Simulation summary

CH$_4$ on clean Si(100)-p(2×2) with buckled dimers, undissociated, 0.85 molecules/nm² by r2SCAN+rVV10 => deformation energy of the surface 0.00 eV, deformation energy of the adsorbate 0.00 eV, interaction energy of the deformed adsorbate and surface -0.18 eV, nonlocal dispersion term of the adsorption energy -0.10 eV, zero-point energy change on adsorption 0.02 eV, highest harmonic wavenumber of the adsorbate 3131 cm-1
As substituting for Si at the (211) twin boundary in C11b MoSi2, substituting for Si 2.5 Å from the boundary plane, one solute atom per 0.85 nm² by r²SCAN (remark: not checked against measurements) => segregation energy from a substitutional site in bulk MoSi2 (negative if bound) -0.17 eV
electron-induced heterolytic cleavage GeFBr$_3$ → GeBr$_3$⁺ + F⁻ in the gas phase by r2SCAN-D4//ωB97X-D3(BJ) (remark: not checked against measurements) => thermochemical threshold energy at 0 K 9.76 eV
methyl-terminated amorphous SiO$_2$ with residual OH (2.8 Si-CH$_3$ and 1.4 OH per nm²), a model of SiOCH, tricarbonyl(trimethylenemethane)ruthenium adsorbed on a full inhibitor layer of butyltrihydroxysilane (bound by Si(nBu)(OH)3 → SiC4H11O3* + H*; 2.8 per nm²), in-plane cell area 1.45 nm² by HSE06-D3(BJ)//r2SCAN+rVV10 (remark: not checked against measurements; one patch of a glass that a learned potential made; the slab may have a lower form) => molecular adsorption energy (negative if bound) -0.59 eV
Zn/Ta co-substituted wurtzite GaN with cation-site fractions of 33.3% Zn and 16.7% Ta, stress-free, single Ga$_{24}$Zn$_{16}$Ta$_8$N$_{48}$ special quasirandom structure, collective polarization reversal through the hexagonal-BN-like intermediate by GGA-PBEsol (remark: not checked against measurements) => switching barrier 196.8 meV per formula unit, energy of the reversed state relative to the start, with the dopants left in place -6.5 meV per formula unit, spontaneous polarization (half the charge switched along c) 121.4 μC/cm²
Hacac adsorbed on Si-terminated MnP-type RhSi(011) (axes b < a < c), Hacac: acetylacetone (enol) by detailed balance with unit sticking on r2SCAN+rVV10//rev-vdW-DF2 (remark: the same calculation in rev-vdW-DF2 missed its lab check on binding energies) => log10 of the desorption rate constant in s⁻¹ (200 °C) 1.3, log10 of the desorption rate constant in s⁻¹ (300 °C) 4.3, log10 of the desorption rate constant in s⁻¹ (400 °C) 6.3
elementary step CH$_3$NCH* → CH$_3$NC* + H* at the Co/Si-terminated (100) surface of CoSi by harmonic transition-state theory on r2SCAN+rVV10//rev-vdW-DF2 (remark: the same calculation in rev-vdW-DF2 missed its lab check on barriers; the slab's lower magnetic state isn't used) => log10 of the forward rate constant in s⁻¹ (200 °C) 5.3, log10 of the forward rate constant in s⁻¹ (300 °C) 7.0, log10 of the forward rate constant in s⁻¹ (400 °C) 8.2, log10 of the backward rate constant in s⁻¹ (300 °C, per site at unit coverages) 6.8
Ru [P63/mmc], free-standing 0.86 nm diameter [10-10] nanowire, 20 atoms per repeat, 300 K, current along the wire by RPBE on rescaled r2SCAN geometries (remark: not checked against measurements; functionals differ widely on its moments) => ballistic conductance 6.03 G₀, ballistic conductance per cross-sectional area 0.793 ×10¹⁵ S/m², ratio to the bulk's ballistic conductance per area 0.574, ratio to the bulk's conductivity (at the same constant relaxation time) 0.170, share of the ballistic conductance in the majority spin channel 53 %